Simulation summary

At the r2SCAN+rVV10 level, a vacuum-separated ZrO2 (011) slab containing 8 cation planes and constructed from the non-centrosymmetric orthorhombic structure (space group Pca2_1) (polar c axis, 1 O replaced by N on the positive surface and 1 by F on the negative surface per 38 Å² cell) (remark: not checked against measurements) shows a d_1,2 (cation layers numbered from the P+ surface) of 1.202 Å, a d_2,3 (cation layers numbered from the P+ surface) of 2.130 Å, a d_3,4 (cation layers numbered from the P+ surface) of 1.710 Å, a d_4,5 (cation layers numbered from the P+ surface) of 1.854 Å, a d_5,6 (cation layers numbered from the P+ surface) of 1.755 Å and a d_6,7 (cation layers numbered from the P+ surface) of 1.884 Å.